Computed values

hexagonal SnGe (10$\bar{1}$0) surface [No. 186], 3.7 Å thick hydrogen-passivated film / DFT-LDA / conduction band minimum below the vacuum level 3.67 eV
Zr4C3N [Pm-3m] / SevenNet-0 (machine-learned potential) / V/N 13.0 Å^3/atom
tetragonal Ti$_{2}$CTe$_{2}$ [No. 139], phosphorus atom occupying a tellurium lattice site, sublattice concentration 1/10 / r²SCAN+rVV10 / lattice constant a 4.138 angstrom / unit-cell edge length c 13.03 angstrom / average distance from the dopant site to its 4 nearest neighbors 2.463 angstrom / per-atom volume change ΔV/V$_{0}$ -1.192 %
ScSbSTe2 [Cm] / PBE+D3(BJ) / V/N 27.3 Å^3/atom
trigonal YAuS$_{2}$ (11$\bar{2}$0) surface [No. 156], 8.8 Å slab / DFT (PBE) (remark: doubtful: the cells may differ in a second way, such as a distortion that only some of them made, so their differences needn't come from the stated change) / average distance from each atom to its closest neighbor 2.477 angstrom / shortest interatomic contact 2.361 angstrom
Pd2In2Bi [P3m1] / r²SCAN+rVV10 / electronic density of states near the Fermi level (within about 0.4 eV) 0.403 states/eV per atom
trigonal GeBrI [No. 156], two-dimensional (2D) nanosheet, 2-layer-thick film / DFT-LDA (remark: doubtful) / conduction band minimum below the vacuum level 3.84 eV
CdHgSSe [P3m1], (11-20) surface, 4.2 Å film / DFT (PBEsol) / surface energy σ 0.21 J m-2
rhombohedral Sn$_{2}$SbCl [No. 166] / PET-OMAD-S (machine-learned potential) / V/N 28.7 Å^3/atom
monoclinic InAl$_{2}$B$_{3}$As$_{6}$ [No. 8] / HSE06 hybrid DFT / computed bandgap 0.86 eV
trigonal Ni$_{2}$Co$_{3}$Ir (10$\bar{1}$0) surface [No. 164], 6.6 Å slab / PET-OMat-S (machine-learned potential) / surface energy σ 2.29 J m-2
SiSn [P3m1], (11-20) surface, 4.3 Å film, hydrogen-capped / SevenNet-0 (machine-learned potential) / surface energy referenced to the bulk and molecular H$_{2}$ 0.118 J m-2
monoclinic Zr$_{2}$GeSi$_{3}$N$_{8}$ [No. 6] / DFT (PBE) / mean interatomic distance between zirconium and its 4 nearest neighbouring atoms 2.034 angstrom
monoclinic PdPt$_{4}$ [No. 12] / DFT (PBEsol) (remark: doubtful) / electronic density of states near the Fermi level (within about 0.4 eV) 1.574 states/eV per atom
rhombohedral AlIn$_{3}$S$_{6}$ [No. 146] / DFT (PBEsol) / m$_{h}$* (harmonic average over directions) 0.669 mₑ
SrAlSi [P-6m2], In substituting for Al, 1 in 8 / r2SCAN meta-GGA / lattice constant a 4.278 angstrom / unit-cell edge length c 4.774 angstrom / average distance from the dopant site to its 3 nearest neighbors 2.561 angstrom / per-atom volume change ΔV/V$_{0}$ 1.213 %
Sn3SiGe4 [R3] / r2SCAN meta-GGA / formation energy from the elements 0.22 eV per atom
trigonal Ga$_{2}$SrH$_{2}$ [No. 164], neutral gallium vacancy, 30-atom supercell, referenced to the pure elements / DFT (PBE) / formation energy E$_{f}$ 2.11 eV
face-centered cubic Co (110) surface, 5.0 Å slab / DFT (PBEsol) (remark: doubtful: it includes the strain energy of another functional's geometry) / surface energy σ 2.85 J m-2; vs lab value: Co (Fm-3m): mean surface energy = 1.95 J/m² (solid at melting point)
rhombohedral Nb$_{2}$CAl [No. 166], gallium atom occupying an aluminum lattice site, with 25% gallium / DFT (PBE) / electronic density of states near the Fermi level (within about 0.4 eV) 0.527 states/eV per atom
monoclinic PtSnS$_{2}$Se$_{2}$ [No. 12], two-dimensional (2D) nanosheet, 2-layer-thick film / PBE+D3(BJ) / computed bandgap 0.52 eV
monoclinic PtSnTiSe$_{6}$ [No. 8] / PET-OMat-S+D3(BJ) (machine-learned potential) / V/N 22.1 Å^3/atom
Ag [Fm-3m] / r2SCAN meta-GGA (remark: doubtful) / electronic density of states near the Fermi level (within about 0.2 eV) 0.251 states/eV per atom
rhombohedral Ni$_{4}$Co$_{2}$Fe (11$\bar{2}$0) surface [No. 166], 3.7 Å slab / DFT (PBEsol) / magnetic moment per atom 1.34 μB/atom
trigonal CdPbSSe [No. 156] / rVV10 (remark: doubtful: it includes the strain energy of another functional's geometry) / formation energy from the elements -0.54 eV per atom
zinc-blende CdS (110) surface [No. 216], 12.4 Å slab / HSE06@PBE / computed minimum vertical band gap 2.347 eV; vs lab value: bulk CdS (cubic, F-43m): band gap = 2.5 eV (298 K)
ZrSnS2Se2 [Pm], sheet, 3 layers / DFT-LDA / electronic density of states near the Fermi level (within about 0.2 eV) 0.203 states/eV per atom
trigonal NbZrHf$_{4}$N$_{6}$ [No. 156], neutral hafnium vacancy (site 4 of 4), 36-atom supercell / r2SCAN meta-GGA / electronic density of states near the Fermi level (within about 0.4 eV) 0.239 states/eV per atom
TiMo, (010) film, about 12 Å thick ({110} on the underlying cubic axes), with Ni for the outermost Ti / optB88-vdW / electron work function 4.02 eV
monoclinic NiPdGe$_{2}$ [No. 11] / DFT (PBEsol) / V/N 14.5 Å^3/atom
Ge₃SSeTe(112̄0) surface [P3m1], t_film = 5.9 Å / AM05 / valence band maximum below the vacuum level 4.74 eV
orthorhombic CdPbTe$_{2}$ (100) surface [No. 31], 4.6 Å slab / PET-OMAD-S (machine-learned potential) / surface energy σ 0.16 J m-2